First-principles data

monoclinic ZrO2 [P2_1/c, monoclinic], complex of Ga on the Zr site and Ti on the Zr site, charge 0, spin 1/2, about C1 symmetry, nucleus: Zr with 7 O at 2.05 to 2.23 Å, 2.15 Å from the atom with the most spin by hybrid DFT (HSE06) (remark: hardly checked against measurements for such a metal; a lower, rearranged state exists; the isotropic part lacks core polarization) → axial hyperfine parameter b of ⁹¹Zr (defined by A∥ = a + 2b) 0.26 MHz